Computed values

Compound  Symmetry  System  Method  Remark  Substitution energy E_sub [eV]
β-GaSe  -  Zn dopant on a Ga site (Zn(Ga)), doped at 1 in 16, biaxially strained by -0.8% in the (0001) plane  PBE+D3(BJ)  -  0.7
ordered AlSe0.5S0.5  -  As dopant on a Se site (As(Se)) in a sheet, substitution level 1/9  PBE  doubtful: it includes the strain energy of another functional's geometry  2.1
ZnSe2O5  No. 60  Cl dopant on an O site (Cl(O)) (site 1 of 3), substitution level 1/20  PBEsol  -  2.9
Ba3HfZr2O9  No. 123  Pb dopant on a Ba site (Pb(Ba)) (site 1 of 2), substitution level 1/6  PET-OMat-S (machine-learned potential)  -  4.0
Ga3Al3N5P  No. 156  Mg dopant on an Al site (Mg(Al)) (site 2 of 3), substitution level 1/9  PBEsol  -  0.6
In5AlP4As2  No. 156  Si dopant on an As site (Si(As)) (next to 4 In), substitution level 1/8  r2SCAN  doubtful  1.7
rhombohedral SbI3  R-3  Ge substituting for Sb, under -0.5% of biaxial strain in the (0001) plane, 1 in 8  PET-OMat-S+D3(BJ) (machine-learned potential)  -  0.2
WReO6  No. 123  vanadium dopant on a W site, substitution level 1/4  PBE  doubtful: it includes the strain energy of another functional's geometry  0.7
Zr3Si3N8  No. 146  C dopant on a N site (C(N)) (next to 3 Si), substitution level 1/16  MACE-MPA-0 (machine-learned potential)  -  1.8
ordered Ga0.75Al0.25Sb  No. 156  Ge dopant on a Sb site (Ge(Sb)) (site 1 of 4), substitution level 1/16  r2SCAN  -  0.6
GeSi11  P3m1  Bi substituting for Ge, 1 in 4  MACE-MPA-0 (machine-learned potential)  -  1.3
Sc2Ge2Te5  P-3m1  Hf substituting for Sc, 1 in 8  PBE  doubtful: it includes the strain energy of another functional's geometry  1.5
ordered NiGe0.25Si0.75  No. 146  Pb dopant on a Ge site (Pb(Ge)), substitution level 1/4  PBE  doubtful: it includes the strain energy of another functional's geometry  2.3
hR6-CaSi2  -  La dopant on a Ca site (La(Ca)), substitution level 1/8  PBEsol  doubtful: it includes the strain energy of another functional's geometry  -0.2
SiS2  -  Ga dopant on a Si site (Ga(Si)) in a sheet, substitution level 1/8  PBE  -  1.5
CsAl3  No. 22  Sn dopant on an Al site (Sn(Al)) (4-fold site), substitution level 1/18  PET-OMat-S (machine-learned potential)  -  -0.5